Calculated properties

We ran HSE on tetragonal CS2 (space group P42/mnm) (at 1 GPa) and found that its CBM effective mass is 0.89 mₑ.